Computed values

FeGe4S2Te3 (Cm)
functional: DFT-PBEsol
density of states within about 0.2 eV of the Fermi level: 0.426 states/eV per atom
spin polarisation near the Fermi level: -33.19 %
largest spin moment on one atom: 2.755 μB

In$_4$BiS$_3$ (I4/mmm)
functional: DFT-r2SCAN
density of states within about 0.2 eV of the Fermi level: 0.351 states/eV per atom

Sr$_5$BiPO$_2$ (Cm)
functional: DFT-PBEsol
onset of strong absorption (10 per μm): 1.832 eV
reflectance at 589 nm: 35.52 %
refractive index at 589 nm: 3.620
extinction coefficient at 589 nm: 1.055
refractive index at 193 nm: 1.366
extinction coefficient at 193 nm: 1.405

SrCa$_2$Ni$_9$ (R-3m)
functional: WC
remark: doubtful: the average over energy may be far from the value at the Fermi level itself, and can even change the other way
density of states within about 0.4 eV of the Fermi level: 1.138 states/eV per atom

C$_7$H$_6$As$_2$ (P2$_1$)
functional: r²SCAN+D3(BJ)
formation energy: 0.09 eV/atom

La$_4$Ni$_3$PtO$_{10}$ (P-1), ε$_{biax}$ = -1% in the (001) plane
functional: DFT-r2SCAN
largest spin moment on one atom: 1.624 μB
energy relative to the unstrained cell: 2.342 meV/atom
mean in-plane stress, positive in tension: -2.659 GPa

WInO$_4$ (P-3m1), ε$_{biax}$ = -3% in the (10-10) plane
functional: HSE06+BSE
binding energy of the lowest direct exciton: 0.969 eV
energy of the lowest bright exciton: 3.865 eV
refractive index at 589 nm with excitons: 2.010

Na2CoF6 (Fm-3m)
functional: DFT-HSE06
calculated band gap: 2.05 eV

TiTaWCo (F-43m)
functional: DFT-HSE06
formation energy: 0.00 eV/atom

C4H12F4O2Se2Sn2 (P-1), +2.4% uniaxial strain along [100], other dimensions held
functional: r²SCAN+D3(BJ)
hole mass (harmonic mean over directions): 2.313 m_e

CdTiN2 (P3m1), on the lattice of ZnTiN2
functional: DFT-r2SCAN
calculated smallest direct gap: 1.825 eV

V$_2$W$_2$C$_3$ (C2/m)
functional: PET-OMat-S (machine-learned potential)
formation energy: -0.28 eV/atom